DFT results

| crystal | system | theory | remark | specific resistance of one spin channel alone (spin up) [fΩ m²] | specific resistance of one spin channel alone (spin down) [fΩ m²] |
|---|---|---|---|---|---|
| Mn at the Σ = 9 (114)[1-10] symmetric tilt grain boundary in fcc Ir | substituting for Ir, 3.19 solute atoms per nm² | PBEsol + Landauer transport | the same calculation in r2SCAN missed its lab check on pure metals' clean boundaries; a lower structure may exist; what a magnetic solute adds depends strongly on the functional; may not be converged | 1.24 | 1.26 |